DFT results

Formula, Symmetry, Case, Functional, Result, experiment
hexagonal ZnCsSb, #194, -, r2SCAN+rVV10, crystallographic density D_x 4.97 g cm⁻³; atomisation energy per atom 2.26 eV atom⁻¹, -
NaNbO2(OH)2, Pc, -, r2SCAN meta-GGA, crystallographic density D_x 3.66 g cm⁻³; energy relative to competing phases 62 meV/atom; atomisation energy per atom 4.99 eV atom⁻¹, -
trigonal Be2ZrH2, #164, -, r2SCAN meta-GGA, crystallographic density D_x 4.41 g cm⁻³; energy relative to competing phases 96 meV/atom; atomisation energy per atom 3.91 eV atom⁻¹; total density of states (TDOS) at E_F 0.04 per eV per atom, -
trigonal Bi2SeS2, #164, -, r2SCAN+rVV10, crystallographic density D_x 6.77 g cm⁻³; atomisation energy per atom 3.20 eV atom⁻¹, -
hexagonal sodium azide, #194, -, r2SCAN+rVV10, crystallographic density D_x 1.95 g cm⁻³; energy relative to competing phases -18 meV/atom, "NaN3 (F5_1, trigonal, R-3m): density 1.846 g/cm³"
RbHfF5, Pnma, -, r2SCAN meta-GGA, crystallographic density D_x 4.85 g cm⁻³; atomisation energy per atom 5.49 eV atom⁻¹, -
triclinic Sc16O21, #2, spin-restricted, r2SCAN meta-GGA, crystallographic density D_x 3.68 g cm⁻³; atomisation energy per atom 6.96 eV atom⁻¹, -
cubic AlTc2Ti, #225, -, r2SCAN meta-GGA, crystallographic density D_x 7.83 g cm⁻³; energy relative to competing phases 113 meV/atom; atomisation energy per atom 5.61 eV atom⁻¹; total density of states (TDOS) at E_F 1.19 per eV per atom, -